1. O'3-sodium nickel oxide(100) [C2/m, no. 12], 10.0 Å film: PBEsol surface energy σ 1.0 J/m²
2. rhombohedral ordered CdS0.5Se0.5(11-20) [R3m, no. 160], 6.4 Å film: MACE-MPA-0 (machine-learned potential) surface energy σ 0.3 J/m²